Calculated properties

tetragonal Mo2Co in I4/mcm, No. 140; DFT (PBEsol); volume per atom 13.6 A^3/atom
InTaWAsSe2 in P3m1; r2SCAN+rVV10; mass density 9.36 g/cc; cohesive energy (E_coh) 5.11 eV per atom; density of states at the Fermi level 0.24 per eV per atom
trigonal SiBCP in P3m1, No. 156, carriers: electrons; PBEsol, with the gap widened to HSE06's; high-frequency dielectric constant with the band gap corrected to the HSE06 value 7.9; static dielectric constant ε_0 with a scissor correction to the HSE06 gap 9.6
tetragonal NaHgCdInTe4 in I-4, No. 82; DFT (r2SCAN); incompressibility 32 GPa
Ba3SrCa3 in R3; DFT (r2SCAN); spin polarization of the current (negative for minority spin) 0.00 %; minimum plasma energy ħω_p over all directions 0.73 eV; maximum plasma frequency over all directions 0.77 eV; electron mean free path–resistivity product λρ_0 117.6 10⁻¹⁶ Ω m²; product of bulk resistivity and mean free path along the most favourable axis 115.6 10⁻¹⁶ Ω m²; resistivity times electron mean free path along the axis where the product is largest 121.9 10⁻¹⁶ Ω m²
Cd5OS4 in I-4m2; Boltzmann equation in r2SCAN; Wigner coherence term as a fraction of the total lattice thermal conductivity at 300 K (r2SCAN, Boltzmann transport) 1.98 %; max-to-min anisotropy ratio of the phonon thermal conductivity at 300 K from r²SCAN BTE calculations 1.56; r2SCAN BTE phonon thermal conductivity κ_ph in the direction of poorest heat conduction at 300 K 4.38 W/m-K; mean relative phonon linewidth at 300 K (BTE, r2SCAN) 1.28 %; r2SCAN BTE lattice thermal conductivity at 300 K, averaged over x, y and z 6.03 W/m-K; direction-averaged κ_L (r2SCAN, 300 K, 50 nm grains) 2.8 W/m-K
monoclinic Y4Ga2O9 in P21/c, No. 14; Boltzmann equation in r2SCAN; Wigner coherence term as a fraction of the total lattice thermal conductivity at 300 K (r2SCAN, Boltzmann transport) 32.00 %; mean relative phonon linewidth at 300 K (BTE, r2SCAN) 3.80 %; r2SCAN BTE lattice thermal conductivity at 300 K, averaged over x, y and z 2.17 W/m-K
tetragonal ordered Hf0.5Zr0.5Ga3 in I4mm, No. 107; DFT (PBEsol); incompressibility 110 GPa
cubic ScZr3C4 in Pm-3m, No. 221, spin-orbit: if heavy; DFT (r2SCAN); line resistivity at 8 nm linewidth and 300 K (square cross-section, r2SCAN with any spin-orbit coupling correction) 18.4 micro-ohm cm
tetragonal BeAl2SnAs4 in I-42m, No. 121, temperature: 300; DFT (r2SCAN); r2SCAN BTE lattice thermal conductivity along c at 300 K 32.44 W/m-K
cubic Pm3Pd20P7 in Fm-3m, No. 225; DFT (r2SCAN); volume per atom 15.9 A^3/atom
tetragonal AgCu2TaS4 in P-42m, No. 111; r2SCAN+rVV10; magnetization M 0.00 μB per atom
orthorhombic TlGaO2 in Ima2, No. 46; a fit to the RPA's screening (on r2SCAN's bands); screening parameter 1.30 Å⁻¹
monoclinic ordered Sn0.1Ge0.5Si0.4 in P21, No. 4; DFT (r2SCAN); lattice thermal conductivity along the most conductive direction at 300 K (BTE, r2SCAN) 37.77 W/m-K
orthorhombic ZnSnO2 in Pmn21, No. 31; hybrid DFT (HSE06); HSE06 Fermi surface complexity factor for electrons 2.2; HSE06 electron effective mass along the lightest direction 0.48 m₀; HSE06 electron effective mass along the heaviest direction 1.01 m₀; smallest HSE06-calculated vertical energy difference between the electron band and the next band near the CB edge 1.04 eV; assured Fermi surface complexity factor for electrons from HSE06 2.2; assured m*_DOS,e (HSE06) 1.00 m₀
tetragonal MgPdAs in I4/mmm, No. 139; r2SCAN with the coupling to phonons; linear specific heat coefficient at the r2SCAN level 2.01 mJ/(mol K²)
tetragonal ordered Sr4Sb2Se0.5S0.5 in I-4, No. 82; r2SCAN+rVV10; volume per atom 33.2 A^3/atom
trigonal Li2ScAg11B4 in P-3m1, No. 164, spin-orbit: if heavy; DFT (r2SCAN); electron-phonon resistivity at 300 K along the direction of highest conductivity 3.58 micro-ohm cm; resistivity anisotropy ρ_max/ρ_min 19.69; Ziman resistivity ρ_e-ph at T = 77 K (r²SCAN plus SOC correction, if any) 0.79 micro-ohm cm; relative increase in electron-phonon resistivity with temperature at 300 K in r²SCAN (spin-orbit correction included, if any) 0.415 % per K; electron transport relaxation time τ_tr at 300 K (Drude model, r2SCAN, incl. any SOC correction) 23.3 fs; r2SCAN plasma energy including any spin-orbit correction 6.32 eV
cubic Be7B3 in Im-3m, No. 229, (110) facet; DFT (r2SCAN); surface energy per unit area 0.88 J/m^2
3R-tantalum(IV) sulfide in R3m, No. 160; rev-vdW-DF2; ΔE_f -1.13 eV per atom [measured: TaS2 (phase not stated): formation enthalpy -354 kJ/mol (298.15 K)]
Nb4NiGe in I422; DFT (r2SCAN); ΔE_f -0.34 eV per atom
rhombohedral Sb2Se3 in R-3m; r2SCAN+rVV10; mass density 5.87 g/cc; E_compound − E_competing phases 17 meV atom⁻¹; cohesive energy (E_coh) 3.01 eV per atom [measured: Sb2Se3 (Pnma): cohesive energy 2.82 eV per atom (heats of formation); Sb2Se3 (orthorhombic, Pnma): density 5.81 g/cm³ (298 K)]
tetragonal CsReO4 (cesium perrhenate) in I41/a, No. 88; r2SCANh; ΔE_f -2.01 eV per atom [measured: CsReO4 (Pnma): formation enthalpy -1076 kJ/mol (298 K)]
triclinic NaAlSn5 in P1, No. 1, temperature: 900, bands: hse06, carriers: electrons, doping: 19; perturbation theory (r2SCAN); electronic relative permittivity ε_el provided to AMSET 16.5
Sr2PbO4 in Pbam; DFT (r2SCAN); mass density 6.75 g/cc; E_compound − E_competing phases -42 meV atom⁻¹; cohesive energy (E_coh) 4.79 eV per atom
rhombohedral CoCr(BO3)2 in R-3, No. 148, temperature: 300; r2SCAN+U (remark: without scattering by spins); largest eigenvalue of κ_lat (r2SCAN+U, phonon BTE, T = 300 K) 49.79 W/m-K; average lattice thermal conductivity of the isotopically pure crystal at 300 K (BTE, r2SCAN+U) 48.09 W/m-K; BTE-calculated LTC along the a axis at 300 K using r2SCAN+U 49.79 W/m-K; lattice thermal conductivity along the b axis at 300 K (BTE, r2SCAN+U) 49.79 W/m-K; κ_L along c at 300 K (r2SCAN+U, phonon BTE) 42.70 W/m-K
rhombohedral Hf4C3N in R-3m, No. 166; DFT (r2SCAN); volume per atom 12.3 A^3/atom
Ga2VO4 in Imma, wavelength: 633, thickness: 10; r2SCAN, for the best-conducting or the mean polarisation; photon energy at which the imaginary part of the interband dielectric function reaches 1 (highest-conductivity polarization or polarization average) 0.37 eV
MnSi3C2N2 in P-4m2; DFT (r2SCAN); incompressibility 211 GPa
hexagonal (SF3)(BF4) (trifluorosulfonium tetrafluoroborate) in P63mc, No. 186; r2SCAN+D3; ΔE_f -2.35 eV per atom [measured: (SF3)(BF4) (phase not stated): formation enthalpy -2025 kJ/mol (298 K)]
monoclinic SnBrF in P21/c, No. 14, (201) facet; DFT (r2SCAN); surface energy per unit area 0.11 J/m^2
orthorhombic YTe2Se in Cmcm, No. 63; r2SCAN, from the Fermi surface; directionally averaged Drude plasma energy 6.64 eV